First-principles data

Cs4CdZnGe2 (C2/m) by DFT-PBEsol → theoretical energy band gap 0.30 eV
C26H10N4Se4 (#2), in the unit cell of C26H10N4S4 by HISS+SOC → theoretical energy band gap 0.85 eV
LuSiNO2 (Imma), on the lattice of LuTiNO2 by B1WC → theoretical energy band gap 2.64 eV
Pb3Si4C5 (P3m1) by MS-B86bl → theoretical energy band gap 0.00 eV
Cs3RhO4 (#139) by DFT-PBEsol → theoretical energy band gap 0.00 eV
Li2Ge2S3 (#12) by hybrid DFT (HSE06) → theoretical energy band gap 1.54 eV
KLi3H4Se4 (P2) by hybrid DFT (HSE06) → theoretical energy band gap 3.68 eV
Na2LaScTe4 (#10) by mBEEF → theoretical energy band gap 1.56 eV
La2Cd2Ge (Cmcm) by vdW-DF2 → theoretical energy band gap 0.00 eV
ordered Sr3Al0.5Ga0.5O (#123), P4/mmm ordering, 33% unlike pairs by hybrid DFT (HSE06) → theoretical energy band gap 0.00 eV
Ru4Ag2CuNi5 (#8), Cm ordering, 44% unlike pairs by DFT (r2SCAN) → theoretical energy band gap 0.00 eV
Ag4SiGeS6 (Cm), at 8 GPa by hybrid DFT (HSE06) → theoretical energy band gap 2.06 eV
C2HgN2Se2 (#12), in the unit cell of C2HgN2S2 by HSE06+D3 → theoretical energy band gap 2.88 eV
C2N2S3 (#62) by HSE06+D3(BJ) → theoretical energy band gap 3.70 eV
carbon dioxide (#64) by r²SCAN+rVV10 → theoretical energy band gap 7.16 eV
Ag2GeTe3 (Cmc21), -4.5% biaxial strain in the (100) plane by hybrid DFT (HSE06) → theoretical energy band gap 0.81 eV [observed: unstrained Ag2GeTe3 (phase not stated): band gap = 0.25 eV (existence of the compound disputed)]
ZrAu3 (Pmmn), +3% biaxial strain in the (010) plane by hybrid DFT (HSE06) → theoretical energy band gap 0.00 eV
MgV2O2F8 (#12) by HSE06+D3 → theoretical energy band gap 5.49 eV
SbSe2 (#12), +2% isotropic strain within the (001) plane by r²SCAN50 → theoretical energy band gap 3.37 eV
ordered Na0.5Li0.5TaO3 (#146), R3 ordering, 50% unlike pairs by hybrid DFT (HSE06) → theoretical energy band gap 3.47 eV
orthorhombic calcium zirconium trioxide (#62) by SOGGA → theoretical energy band gap 4.00 eV
FeHg2SeTe2 (#12) by PBEsol+DMFT → theoretical energy band gap 0.00 eV
RuNiAl2 (P4/mmm), +3% biaxial strain in the (100) plane, other dimensions held by DFT (r2SCAN) → theoretical energy band gap 0.00 eV
NiPd2CuSn4 (C2/m), -2.4% uniaxial strain along [001] by DFT-PBEsol → theoretical energy band gap 0.00 eV